Bi2LaO4Se2Y [No. 38]
functional: LDA
remark: doubtful: it includes the strain energy of another functional's geometry
energy of mixing from LaBiO2Se and YBiO2Se in the I4mm structure: 2.712 meV/atom